With HSE06, we obtain for Bi6O6TeBr4 (space group Amm2) a formation energy per atom of -1.0 eV per atom.

With r2SCAN, we obtain for the (120) surface of Rb6Cr7Te10 (space group Amm2) a surface energy γ of 0.2 J/m².

With HSE06, we obtain for olivine-type Ca2GeO4 a net magnetization of 0.0 μB per atom.

Calculations on CaNiGe2 (space group Cmcm) with r2SCAN yield a resistivity ρ at 300 K of 22 μΩ·cm.